- anatase TiO2, Mn(Ti) center, charge 0, spin 3/2, about D2d symmetry, nucleus: Ti with 6 O at 1.91 to 1.99 Å, 3.02 Å from the atom with the most spin, mean of 4 alike: DD-PBE0 on HSE06 geometries (remark: hardly checked against measurements for such a metal) isotropic part of the ⁴⁷Ti hyperfine tensor -1.41 MHz, dipolar hyperfine constant T for ⁴⁷Ti (A∥ = a_iso + 2T) -0.24 MHz